1. RhCo6Al in P-6m2: optB86b-vdW net spin moment 1.11 Bohr magnetons per atom